With r2SCAN, we obtain for RuSiTa (Ima2) an E_form of -0.68 eV/atom.

With r2SCAN+rVV10, we obtain for Ni₃O₆U (Cmc2₁) a computed bandgap energy of 1.12 eV.

Calculations on CrF₆Mn (P1̄) with r2SCAN+U+rVV10 yield a computed bandgap energy of 1.31 eV.

Calculations on lutetium orthoaluminate (Imma) with r2SCAN yield an average volume per atom of 9.9 Å^3/atom.

With PBE, we obtain for NaAlPCl7 (R3) a computed direct gap Eg^dir of 4.32 eV.

With r2SCAN, we obtain for LiO₅Ti₃ (Cm) an average volume per atom of 9.6 Å^3/atom.

With r2SCAN, we obtain for CoMgZn (Imma) an E_form of -0.09 eV/atom.

With G₀W₀@r2SCAN, we obtain for Cs4CaCdSe4 (I222) (start: r²SCAN) a minimum direct band gap Eg (G0W0 on r2SCAN) of 4.09 eV and a lowest direct bandgap relative to the fundamental bandgap (one-shot GW from r2SCAN) of 0.20 eV.